Computed values

BLYP predicts that Hf4Pt2NiPdGe4 (Cm) (remark: doubtful: it includes the strain energy of another functional's geometry) has a ΔE_mix vs. R3m Hf2PtNiGe2 and R3m Hf2PtPdGe2 of 1.158 meV/atom.